HgCd2S3 in I-4m2 was studied in DFT (PBEsol) (remark: without LO-TO splitting), where its highest phonon wavenumber at q = 0 (without LO–TO splitting) equals 282 cm^-1.